DFT (r2SCAN) gives the (010) surface of CuMg4O5 (space group C2/m) (ending in CuMg4O5 over CuMg4O5) an energy of the lowest unoccupied surface state below the CBM of 0.47 eV and an average surface stress (f_xx + f_yy)/2 (positive in tension) of 4.6 N/m.

hybrid DFT (HSE06) gives a C atom occupying a B lattice site adjacent to an Al atom occupying a B lattice site in h-BN (space group P6₃/mmc, No. 194) a complex binding energy (Fermi level at the valence band maximum, energy released on pairing) of 0.43 eV, a complex binding energy (Fermi level in the middle of the gap, energy released on pairing) of 0.43 eV and a complex binding energy (neutral pair from neutral constituents, energy released on pairing) of 0.17 eV.

r2SCAN with HSE06 band edges predicts that a Pt vacancy defect in Mg₂Pt₃O₈ (space group C2/m, No. 12) (2a position, fractional coordinates 0, 0, 0, equilibrated with the crystal's decomposition phases) (remark: further charges may be stable) has a defect formation energy E^f for a mid-gap Fermi level of 1.92 eV.

r2SCAN with HSE06 band edges predicts that a Zn atom occupying a Mg lattice site in Cs₄Mg₃H₁₀ (space group Cmce, No. 64) (4a position, fractional coordinates 0, 0, 0, equilibrated with the crystal's decomposition phases) has a formation energy at the VBM for charge state +2 of -2.31 eV, a formation energy at the VBM for charge state 0 of 1.30 eV, a formation energy at the VBM for charge state -1 of 5.81 eV and a formation energy at the VBM for charge state -2 of 10.65 eV.

hybrid DFT (HSE06) gives the (100) surface of 2-MnP4 (space group P-1) (ending in P over P and P, from the bulk band edges) a CBM depth below vacuum of 4.18 eV.

hybrid DFT (HSE06) gives the (001) surface plane of Co₂P₂O₇ (space group P1̄, No. 2) (terminated by 2 O over Co, from the bulk band edges) a valence band maximum below the vacuum level of 7.95 eV.

DFT (r2SCAN) predicts that an O vacancy defect adjacent to an Al atom occupying a Hf lattice site in monoclinic HfO₂ (space group P2₁/c, No. 14) has an E(d = 4.87 Å) − E(nearest pair) for q = +1 (lowest found) of 0.74 eV and an E(d = 4.98 Å) − E(nearest pair) for q = +1 (lowest found) of 0.84 eV.

r2SCAN with HSE06 band edges predicts that a Te vacancy defect in YAlTeO₆ (space group P3̄1c, No. 163) has a number of unpaired electrons per defect of charge -5 of 1 and a number of unpaired electrons per defect of charge -6 of 0.00.

r2SCAN with HSE06 band edges gives Zr on Si's site in reidite (ZrSiO4) (space group I41/a) a photoluminescence linewidth at room temperature for recombination of a conduction-band electron with the defect in charge state +1 of 0.68 eV.

r2SCAN with HSE06 band edges gives a K atom occupying a Ba lattice site in BaAgScS₃ (space group Pnma, No. 62) (in the growth environment that most promotes this defect) a defect formation energy E^f for a mid-gap Fermi level of -0.19 eV.

DFT (r2SCAN) predicts that the (110) surface of Rb2TeO3 (space group C2/m) (ending in O over Te, Rb and O) has a displacement of surface oxygen atoms away from the middle of the slab of -1.57 Å.

DFT (r2SCAN) predicts that the (011) surface plane of Fe₅CoAl₆ (space group P2/m, No. 10) (terminated by Fe over Al and Fe) has an E_vac − E_F of 4.02 eV.

DFT (r2SCAN) predicts that a N atom occupying a C lattice site adjacent to a Cl atom occupying a C lattice site in 4H-SiC (space group P6₃mc, No. 186) has a trap level E_t − E_v (2+/3+) of 1.04 eV, a trap level E_t − E_v (+/2+) of 1.81 eV, a trap level E_t − E_v (0/+) of 2.11 eV and a trap level E_t − E_v (-/0) of 2.59 eV.

DFT (r2SCAN) gives Re migration by the vacancy mechanism in Co (space group P63/mmc) (hcp, on Co's site, paired with a vacancy of Co) (remark: In r2SCAN this host's supercell distorts by itself, as its close-packed layers shift by about 0.02 Å into pairs, which gains about 0.3 eV) a migration barrier for 3D percolation of 0.81 eV, a highest saddle-point energy for solute jumps of 0.71 eV and a diffusion activation energy Q of 2.65 eV.

DFT (r2SCAN) gives the (001) surface plane of Pr₂TiO₅ (space group Pnma, No. 62) (terminated by O over Pr) a surface energy γ of 1.35 J m⁻².

r2SCAN with HSE06 band edges predicts that an In atom occupying a Dy lattice site in cubic Dy₂O₃ (8a site at (0, 0, 0)) has a zero-phonon transition energy for hole capture by the q = -2 defect of 4.39 eV, a Franck–Condon relaxation energy on hole trapping by the -2 charge state of 1.34 eV, a ⟨ħω⟩ (h⁺ capture, initial q = -2) of 42 meV, a Huang–Rhys factor S (lower bound, hole capture, q = -2) of 31.6, a classical barrier for nonradiative hole capture in charge state -2 of 1.73 eV and an emission maximum assuming radiative hole capture by a center of charge -2 of 3.05 eV.

r2SCAN with HSE06 band edges gives a Sn atom occupying an Al lattice site in Al₇BN₈ (space group Cm, No. 8) (4b site (0.34, 0.24, 0.17), under growth conditions most favorable to the defect) a formation energy at the VBM for charge state +1 of -0.60 eV, a formation energy at the VBM for charge state 0 of 3.28 eV and a formation energy at the VBM for charge state -1 of 7.34 eV.

DFT (r2SCAN) gives the (101) surface plane of Gd₅Au₂Sb (space group I4/mcm, No. 140) (terminated by Gd over Gd and Gd) an E_vac − E_F of 3.04 eV.

r2SCAN with HSE06 band edges gives Li on Zn's site in Mg2ZnSeS2 (space group Cmc21) (in the growth that favours it most) (remark: further charges may be stable) a formation energy at the VBM for charge state +1 of 1.75 eV, a formation energy at the VBM for charge state 0 of 0.90 eV and a formation energy at the VBM for charge state -1 of 2.03 eV.

r2SCAN with HSE06 band edges gives a Br atom occupying a Se lattice site in RhPSe (space group P2₁3, No. 198) (in the growth environment that most promotes this defect) (remark: further charges may be stable) a formation energy at the VBM for charge state +1 of 0.82 eV and a formation energy at the VBM for charge state 0 of 2.66 eV.

DFT (r2SCAN) gives a randomly mixed alloy of Fe₀.₂₃₃Ta₀.₇₆₇B (space group Cmcm, No. 63) an average magnitude of the local Fe spin moment (atomic spheres) of 2.57 Bohr magnetons.

r2SCAN with HSE06 band edges predicts that O vacancy in TmMoO4F (space group C2/m) (site 8j at 0.21 0.31 0.16) (remark: further charges may be stable) has a zero-phonon transition energy for hole capture by the q = +1 defect of 3.37 eV, a Franck–Condon relaxation energy on hole trapping by the +1 charge state of 1.55 eV, a ⟨ħω⟩ (h⁺ capture, initial q = +1) of 65 meV, a Huang–Rhys factor S (lower bound, hole capture, q = +1) of 23.9, a classical barrier for nonradiative hole capture in charge state +1 of 0.53 eV and an emission maximum assuming radiative hole capture by a center of charge +1 of 1.82 eV.

DFT (r2SCAN) predicts that the (0001) surface plane of Y₃Ru₄Al₁₂ (space group P6₃/mmc, No. 194) (terminated by 3 Al over Ru₄Al₂) has an E_vac − E_F of 4.36 eV.

DD-RSH-CAM predicts that antisite Zr on the Ge sublattice in Zr₃GeO₈ (space group I4̄2m, No. 121) has a trap level E_t − E_v (0/2+) of 1.44 eV and a trap depth E_c − E_t (0/2+) of 5.30 eV.